Calculated properties

Formula & Functional & Remark & Seebeck coefficient at 300 K [μV/K] \\
\hline
amorphous Nb78Ge22 & r²SCAN & a learned potential made the glass; not converged & 3.3 \\